First-principles data

According to r²SCAN, ordered InSb₀.₅As₀.₅ [P6̄m2] (at 2 GPa) has a relative volume change of -3.046 %.
At the r2SCAN+rVV10 level, CS₂ [P4₂/mnm] (at 1.5 GPa) shows a relative volume change of -13.81 %.
At the HSE06+D3 level, ordered GaSe₀.₇₅S₀.₂₅ [P6₃mc] (at 3 GPa) shows a relative volume change of -7.006 %.
At the r2SCAN+D3(BJ) level, GeTiSe₃ [R3̄] (at 3 GPa) shows a relative volume change of -6.751 %.